DFT results

Formula; Case; Theory; Remark; Result
MoOI3 adsorbate on the silicon-terminated (112) face of tetragonal-phase MoSi2; -; rev-vdW-DF2; "this method missed its lab check on binding energies; some starts fell apart, so it may be short-lived"; "harmonic free energy of adsorption at 10 Pa (200 °C) -2.47 eV; harmonic free energy of adsorption at 10 Pa (300 °C) -2.16 eV; harmonic free energy of adsorption at 10 Pa (400 °C) -1.85 eV"
aqueous cleavage of the Si-O bond of Si(OH)-O at a corner of the prism Si6O9, on the edge between its two triangles, whose other corners bear H (a cluster model of SiO2) by acid hydrolysis with H3O⁺; 3 additional explicit water molecules, 1 M etchant, associative mechanism; ωB97M-V/SMD//B3LYP-D4; "this method missed its lab check; probably too high, as the hydronium must stay beside the bond"; electronic energy of the product complex relative to the separated reactants -27.4 kJ/mol
amorphous Si3N4, surface groups: 4.3 NH2/nm² + 4.3 NH/nm²; "MoOF4 adsorbed on a full inhibitor layer of acetic acid (bound by AcOH + NH2* → C2H3O2* + NH3; 4.3 per nm²), A = 1.16 nm² per cell"; transition-state theory on r2SCAN+rVV10; "not checked against measurements; one patch of a glass that a learned potential made; the slab has a lower form; with estimated vibrations"; "Arrhenius activation energy of molecular desorption (400 °C) 1.17 eV; log10 of the prefactor of molecular desorption in s⁻¹ (400 °C) 15.9; log10 of the rate constant of molecular desorption in s⁻¹ (250 °C) 4.6; log10 of the rate constant of molecular desorption in s⁻¹ (400 °C) 7.1; log10 of the rate constant of molecular desorption in s⁻¹ (550 °C) 8.7"
amorphous SiO2 with 4.1 OH per nm²; "reaction [C2H3O2]* + Mo(PhEt)2 → [C2H3O2]Mo(PhEt)* + PhEt (Mo(PhEt)2 = bis(ethylbenzene)molybdenum) at a full inhibitor layer of acetic acid (bound by AcOH + OH* → C2H3O2* + H2O; 3.4 per nm²), less one molecule per cell,, 1.45 nm² cell"; rev-vdW-DF2//r2SCAN+rVV10; "not checked against measurements; from a constrained structure, not a true saddle; one patch of a glass that a learned potential made; the constraint may raise the top; the products lie above the transition state; the slab has a lower form"; transition-state energy (relative to the separated reactants) 0.99 eV
InGaZnO4 with an amorphous structure; "interstitial H (charge 0; as H on metal; nearest metals Zn at 1.7 Å, Zn at 2.0 Å, Ga at 2.7 Å, Zn at 2.9 Å and In at 3.2 Å)"; HSE06 on r2SCAN geometries; "not checked against measurements; a learned potential made the glass; this form is never the stable one in HSE06"; "standard deviation of the whole ESR pattern from In, Ga and H hyperfine splittings 17.9 mT; standard deviation of the whole ESR pattern from In, Ga and H hyperfine splittings (without the nucleus that adds most) 4.4 mT; participation ratio of the spin (as a share of a cell of about 170 atoms) 0.032"
H-containing amorphous SiBCN (8 at.% H, simulated as Si28B24N54C8H10); reaction Si-C + NH3 → Si-NH2 + H-C of one molecule with one Si-C bond, at one 1.77 Å bond picked for a low transition state and for a low product, with the attacked Si bonded to 2 N and 1 C, and the leaving C to 1 B and 2 Si at angles of 110° and 117° to the bond, in the product; r2SCAN+rVV10; "the glass is a bond-switching model; other bonds change too; the attacked bond doesn't fully break"; "Bader charge of the attacked Si 3.00 e; Bader charge of the leaving C -2.07 e; Bader charge of the molecule's N -1.67 e; Bader charge of the transferred H 0.04 e"
wurtzite AlN with Li on 8.33% of the cation sites and Ta on 8.33% of the cation sites; stress-free, one quasi-random Al40Li4Ta4N48 cell, single domain; GGA-PBEsol; not checked against measurements; "piezoelectric constant e33 2.39 C/m²; piezoelectric constant e31 -0.70 C/m²; piezoelectric constant e15 -0.27 C/m²; piezoelectric constant e31,f of a clamped film -1.91 C/m²"
the aqueous equilibrium [Ga(H2O)6]³⁺ + C10H12N2O8⁴⁻ ⇌ [Ga(C10H12N2O8)]⁻ + 6 H2O; ligand, in any protonation state: ethylenediaminetetraacetate; r2SCAN-D4/SMD//B3LYP-D4 with no outer waters; "the same calculation in ωB97M-V/SMD missed its lab check; the method's mean absolute error on like measurements is 8.8 log units"; log10 of the binding constant at 25 °C 69.8